{"formula": "lithium metathioborate", "sg": "I-42d, no. 122", "xc": "r2SCANh", "volume [Å³/atom]": 14.7}